Calculated properties

At the r²SCAN level, Ti2Ni7 (C2/m, monoclinic) shows a magnetic moment of 0.00 μB per atom. According to r²SCAN, NiIrSb2 (Pnnm, orthorhombic) has a magnetic moment of 0.00 μB per atom. According to r2SCAN+rVV10, HgBeO2 (P-1) has a magnetic moment of 0.00 μB per atom. According to r²SCAN, Pb2Mo3O8 (R3m) has a magnetic moment of 0.00 μB per atom. At the r²SCAN level, W3Al (P4/nmm, tetragonal) shows a magnetic moment of 0.00 μB per atom. According to r2SCAN+rVV10, BeHfTe (P4/nmm) has a magnetic moment of 0.00 μB per atom. At the r2SCAN+rVV10 level, ZnGaSnSb3 (Imm2, orthorhombic) shows a magnetic moment of 0.00 μB per atom. At the r²SCAN level, Li2Cu2Al (R-3m) shows a magnetic moment of 0.00 μB per atom. According to r2SCAN+U, MgFeO2 (Pmmn) has a magnetic moment of 0.00 μB per atom. According to rev-vdW-DF2, KSb4I12Br7Cl24 (P1, triclinic) has a magnetic moment of 0.00 μB per atom. At the r²SCAN level, KZr2CO2 (P-3m1, trigonal) shows a magnetic moment of 0.00 μB per atom. At the HSE06 level, luzonite-type InGa3P4 (P-43m) shows a magnetic moment of 0.00 μB per atom.